Calculated properties

1. ZrZn3 (space group Pm-3m), Ta substituting for Zr, 1 in 8: r2SCAN substitution energy 0.77 eV
2. Sr3Rh4Zn2 intermetallic, thin film exposing the (001) face, about 8 Å thick (on the ordered crystal's own axes), with Ir for the outermost Rh: MS0 (remark: doubtful) work function 2.90 eV
3. cesium silver oxide CsAgO (space group I4/mmm, No. 139), substitutional Ni impurity at the Ag site (Ni_{Ag}), 1 in 12: HSE06 lattice constant a 10.32 Å, lattice constant c 6.215 Å, mean distance from the doped site to its 2 nearest neighbours 1.787 Å, change in volume per atom -0.869 %
4. TaW4Mo (space group P-3m1): PBEsol energy of formation -0.08 eV/atom
5. LaScAu4In2 intermetallic (space group R-3m, No. 166), substitutional Pd impurity at the Au site (Pd_{Au}) (14-fold site), 1 in 16: PBEsol density of states within about 0.4 eV of the Fermi level 0.461 states/eV per atom
6. ScPtGa intermetallic (space group Pnma, No. 62), (010)-oriented surface, 6.5 Å film: PBEsol work function 4.41 eV
7. Sr8TeSe5 (space group C2/m): PBEsol density of states within about 0.4 eV of the Fermi level 0.297 states/eV per atom, energy of mixing from Sr4Te3 and Sr4Se3 in the R-3m structure 10.17 meV/atom
8. gold chromium telluride AuCrTe2 (space group R-3m, No. 166), (11-20)-oriented surface, 7.9 Å film: PET-OMat-S (machine-learned potential) surface energy 0.38 J/m2